Calculated properties

wurtzite AlN (P6_3mc), Sc incorporated on the Al sublattice complexed with a N vacancy, charge -1, spin 1, about Cs symmetry, nucleus: Al with 3 N at 1.92 to 1.94 Å, 2.87 Å from the atom with the most spin, mean of 2 alike by PBEsol on HSE06 geometries → quadrupole coupling eQVzz/h of ²⁷Al -2.87 MHz, net spin on the atom (in its Voronoi cell) 0.234 electrons
α-Al2O3 (R-3c), Ni interstitial defect, charge +2, spin 1, about S6 symmetry, nucleus: Al with 6 O at 1.81 to 2.08 Å, 2.83 Å from the atom with the most spin, mean of 6 alike by PBEsol on HSE06 geometries (remark: the sign means little, as η is near 1) → quadrupole coupling eQVzz/h of ²⁷Al -2.42 MHz